r2SCAN+rVV10, with independent particles run on Ni3Be2Si (P-3m1, #164), gap: HSE06, wavelength: 207, period: 100, width: 30, height: 150 finished: film RI at 207 nm = 1.82, film extinction coefficient at 207 nm = 1.84